pre-perovskite PbTiO3 (I4/m) (+3.6% biaxial strain in the (001) plane) was studied in r2SCAN, where its strain perpendicular to the (001) plane equals -1.721 %.

Experimentally, unstrained Sn3La (Pm-3m) has a band gap of 0 eV (a metal, no gap). L12 Sn3La (Pm-3m) (+2.25% uniaxial deformation along [001]) was studied in PBE, where its calculated Eg equals 0.00 eV.

A sheet of GeSe (+1.6% biaxial strain in its plane) was studied in PBEsol, where its me* equals 0.23 m_e.

Experiment gives AlN (wurtzite, P63mc) a band gap of 6.2 eV (298 K). AlN (P63/mmc) was studied in r2SCAN, where its calculated Eg equals 2.29 eV.

ordered Ba0.5Sr0.5NbO3 (P4/mmm) was studied in PBE, where its average volume per atom equals 13.7 Å^3/atom.

Within PBE, In2GaAl5N8 (P3m1) (+1.6% biaxial strain in the (0001) plane) is found to have a directionally averaged hole effective mass (harmonic mean) of 0.806 m_e, an E_strain of 6.414 meV/atom and a mean biaxial stress (tension positive) of 5.311 GPa.

ZnGa (P4/mmm) (lattice parameters set to AgZn values) was studied in PBE, where its calculated Eg equals 0.00 eV.

ZnMnSeTe (R-3m) (spins ferromagnetic) was studied in LDA, where its enthalpy of formation equals -0.09 eV/atom.

As measured, NbLiO3 (R3c) has a smallest direct gap of 4.0 eV (single crystal, 298 K, direct transition). Within PBEsol, paraelectric NbLiO3 is found to have a calculated minimum direct band gap of 2.655 eV.

In2BAsBi2 (P3m1) (at 2 GPa) was studied in PW91, where its DOS near EF (about ±0.2 eV) equals 0.183 states/eV per atom.

Within PBE, Pd9PtFeMn (P3m1) is found to have a DOS near EF (about ±0.4 eV) of 1.011 states/eV per atom, a spin polarization near EF of -17.24 % and a largest atomic spin magnetic moment of 3.923 Bohr magnetons.

TaW2GeSi5 (Cm) was studied in PBE, where its average volume per atom equals 14.3 Å^3/atom.